At the r2SCAN level, solute Be atoms in RuAl (Pm-3m) (Δμ$_i$ ≤ 0 and vacancy E$_f$ ≥ 0 as the only bounds on the rich limits, no limits from other compounds) (remark: this method missed its lab check; this route is in doubt) shows an equilibrium activation energy Q for diffusion via Ru vacancies in the Ru-rich limit, measured from its lowest-energy site of 4.55 eV, an activation energy for Al-vacancy-mediated diffusion at equilibrium under Ru-rich conditions, referenced to the most stable site of 5.49 eV, an activation energy for Ru-vacancy-mediated diffusion at equilibrium under Al-rich conditions, referenced to the most stable site of 2.45 eV and an equilibrium activation energy Q for diffusion via Al vacancies in the Al-rich limit, measured from its lowest-energy site of 9.09 eV.